[HSE06] magnesium indium aluminum telluride MgInAlTe4 (I-4, #82), aluminum vacancy: E(3+/2+) - E_VBM = 0.27 eV, E_CBM - E(3+/2+) = 1.91 eV, E(2+/1+) - E_VBM = 0.53 eV, E_CBM - E(2+/1+) = 1.65 eV, E(1+/0) - E_VBM = 0.58 eV, E_CBM - E(1+/0) = 1.60 eV